Simulation summary

TlCuSb2Te4 [R3m] by DFT (r2SCAN) -> E_form -0.16 eV atom⁻¹
ZrGe2O6 [P-31m, #162] by DFT (r2SCAN) -> E_form -2.44 eV atom⁻¹
MoTeBr [P-1, #2] by HSE06+D3 -> E_form -0.41 eV atom⁻¹
NaAgSe [Pca2_1, #29] by DFT (r2SCAN) -> E_form -0.67 eV atom⁻¹
CaZn(SeO3)2 [P2_1/c, #14] by DFT (r2SCAN) -> E_form -1.57 eV atom⁻¹
mercury indium sulfide [R3m, #160] by r2SCAN+rVV10 -> E_form -0.54 eV atom⁻¹
YAcF6 [Pm-3, #200] by DFT (r2SCAN) -> E_form -4.29 eV atom⁻¹
tungsten diiodide dioxide [C2/c, #15] by r2SCAN+rVV10 -> E_form -1.35 eV atom⁻¹
SrGe2B2O8 [Pnma, #62] by DFT (r2SCAN) -> E_form -2.42 eV atom⁻¹
NaAu3S2 [P-3m1, #164] by r2SCAN+rVV10 -> E_form -0.28 eV atom⁻¹
Rb2LiAlF6 [P4/mmm, #123] by DFT (r2SCAN) -> E_form -3.42 eV atom⁻¹
NaInPb6 [Fm-3m] by DFT (r2SCAN) -> E_form -0.07 eV atom⁻¹
LiBa2Au [Amm2, #38] by DFT (r2SCAN) -> E_form -0.39 eV atom⁻¹
LaYBr6 [R3] by r2SCAN+rVV10 -> E_form -2.15 eV atom⁻¹
YGaGeO5 [Pbam, #55] by DFT (r2SCAN) -> E_form -2.62 eV atom⁻¹
YbIrIn5 [P4/mmm] by DFT (r2SCAN) -> E_form -0.46 eV atom⁻¹
niobia [Pbam, #55] by DFT (r2SCAN) -> E_form -2.85 eV atom⁻¹; vs measured: Nb2O5 (phase not stated): formation enthalpy -1901 kJ/mol (298 K)
Rb2Pt3Se4 [Fmmm, #69] by r2SCAN+rVV10 -> E_form -0.76 eV atom⁻¹
LuNiSi2P [Cmmm, #65], no spin by DFT (r2SCAN) -> E_form -0.74 eV atom⁻¹
defect chalcopyrite cadmium indium selenide [I-4, #82] by r2SCAN+rVV10 -> E_form -0.71 eV atom⁻¹
Li3NiF4 [I4/mmm, #139] by r2SCAN+U -> E_form -2.56 eV atom⁻¹
Ba2P2S6 [P21/c] by r2SCAN+rVV10 -> E_form -1.40 eV atom⁻¹
TbMgNi4H4 [Pmn2_1, #31] by DFT (r2SCAN) -> E_form -0.33 eV atom⁻¹
Th4SbTe3 [Pm-3m, #221] by DFT-PBEsol -> E_form -1.01 eV atom⁻¹